| Compound | Symmetry | System | Theory | Remark | Result |
|---|---|---|---|---|---|
| Y4As3Sb | Cmmm, no. 65 | Te substitutional on Sb (Te_{Sb}), 1/4 substitution | mBEEF | doubtful: it includes the strain energy of another functional's geometry | substitution energy E_sub -1.1 eV |
| KSmF4(001) | Pnma, no. 62 | film 15.3 angstroms in thickness | r²SCAN | - | theoretical electronic band gap 1.1 eV |
| Ti2N (dititanium nitride) | P-31m, no. 162 | (10-11) surface, film 6.5 angstroms in thickness | HSE06 | - | work function 2.8 eV |
| BaHfWN4 | P2_1/m, no. 11 | Se substitutional on N (Se_{N}) (site 1 of 3), 1/16 substitution | HSE06 | - | theoretical widest DOS gap near the Fermi level EF 1.200 eV; theoretical E_LUMO − E_HOMO 1.162 eV; net magnetic moment of the simulation cell (spin only) 1 μB; maximum local spin moment 0.459 μB |
| Ga4GeSb2Te | I-42m, no. 121 | - | HSE06 | - | theoretical widest DOS gap near the Fermi level EF 0.864 eV; theoretical E_LUMO − E_HOMO 0.864 eV |
| Ti2FePt2CuAl2 | P-4m2, no. 115 | Li substitutional on Cu (Li_{Cu}), 1/4 substitution | r²SCAN | - | a 4.303 Å; lattice constant c 6.116 Å; mean dopant-site bond length (CN = 8) 2.673 Å; volume change per atom 0.094 % |
| MoCo3Al2 | P4/mmm | In substituting for Al, 12.5% In | PBEsol | - | density of electronic states g(E) within roughly 0.4 eV on either side of the Fermi level 0.627 states/eV per atom |
| CuV2F12 | P-1, no. 2 | nanosheet, 2 layers thick | r2SCAN+D3(BJ) | - | cleavage energy 0.2 J/m^2 |
| Hf4O | R-3, no. 148 | neutral Hf vacancy (V_{Hf}) (14-fold site), supercell size: 30 atoms | r²SCAN | - | mean radial shift ⟨Δr⟩ of the defect's first neighbours (negative if inward) 0.137 Å; largest host-atom relaxation distance 0.158 Å |
| Y2Sc3In2N7 | I4mm | O substituting for N (next to 5 Sc and 1 Y), 7.14% O | HSE06 | doubtful | theoretical widest DOS gap near the Fermi level EF 0.814 eV |
| ScAgZn2 | Fm-3m | Hf substituting for Sc, 1 in 8 | r²SCAN | - | density of electronic states g(E) within roughly 0.4 eV on either side of the Fermi level 0.341 states/eV per atom |
| Co3Ga2Ge2 | Immm | (100) surface, 7.8 Å film | HSE06 | - | work function 4.7 eV |